First-principles data

AlNbMn [No. 194]
functional: HSE06
formation energy: -0.19 eV/atom

Ga2CaSi2 [No. 164]
functional: PET-OMat-S (machine-learned potential)
shear modulus (Hill average): 24.86 GPa
Young's modulus (Hill average): 64.38 GPa
elastic constant C11: 96.16 GPa
elastic constant C12: 28.57 GPa
elastic constant C13: 36.44 GPa
elastic constant C33: 76.45 GPa

Au2Ca [No. 74]
functional: SG4
density of states within about 0.2 eV of the Fermi level: 0.320 states/eV per atom

pyroxene-type GaBiO3, -1.2% uniaxial strain parallel to [001]
functional: TASK
theoretical band gap: 3.33 eV

YLi3Sb2 [No. 164]
functional: HSE06
theoretical smallest direct gap: 1.383 eV

ordered Cd0.8Hg0.2Se0.4Te0.6 [No. 160]
functional: r²SCAN
remark: without LO-TO splitting
highest zone-center phonon frequency: 184 cm-1

ordered Mg0.25Cd0.75S [No. 160], -1.5% isotropic strain within the (10-10) plane
functional: r²SCAN
volume: 24.4 Å³/atom

In3PtLa [No. 107], +1% isotropic strain within the (001) plane
functional: r2SCAN+D3(BJ)-ATM+SOC
density of states within about 0.2 eV of the Fermi level: 0.462 states/eV per atom
energy relative to the unstrained cell: 0.307 meV/atom
mean in-plane stress, positive in tension: 0.141 GPa